With HISS+SOC, we obtain for monoclinic KCs2H6N3 (#8) (remark: doubtful: the cell and its end members may not have kept one structure) an energy of mixing from CsH2N and KH2N in the Cm structure of 3.622 meV/atom.